Calculated properties

reaction Rh(C2H4)2(acac)* → Rh(CH3C(O)CHC(CH2)O)(C2H4)2* + H* on Rh(211) precovered with 7.9 O per nm², 1.78 nm² cell, acac: acetylacetonate by optB88-vdW//rev-vdW-DF2 (remark: the same calculation in rev-vdW-DF2 missed its lab check on clean surfaces' barriers; the surface itself rearranges; any barrier to entering the layer is left out) → transition-state energy referenced to the vapour-phase reactant -0.31 eV
HCOOH(ads) → HCOO(ads) + H(ads) on Ir(211) at a CH2CHCH2 precoverage of 1.8 nm⁻², 1.09 nm² cell by RPBE//rev-vdW-DF2 (remark: the barrier may be too low, as DFT didn't follow the whole path; any barrier to entering the layer is left out) → transition-state energy referenced to the vapour-phase reactant -0.04 eV
reaction Ru(CH2CHCH2)2(cod)* → Ru(cyclo[CCH2CH2CHCHCH2CH2CH])(CH2CHCH2)2* + H* on Ru(0001) precovered with 7.5 CO per nm², 1.59 nm² cell, cod: 1,5-cyclooctadiene by rev-vdW-DF2 (remark: this method missed its lab check on clean surfaces' barriers; the barrier may be too high, as the path starts above the reactants' lowest state; any barrier to entering the layer is left out) → transition-state energy referenced to the vapour-phase reactant -0.16 eV
reaction Si2H6* → 2 SiH3* on Ni/Si-terminated NiSi(111) precovered with 8.6 CO per nm², 1.16 nm² cell by rev-vdW-DF2 (remark: this method missed its lab check on clean surfaces' barriers; the saddle has no imaginary mode on a rigid slab; the surface itself rearranges; the layer rearranges into a higher form than its reference, and a lower one may exist; DFT didn't follow the whole path) → transition-state energy referenced to the vapour-phase reactant 1.57 eV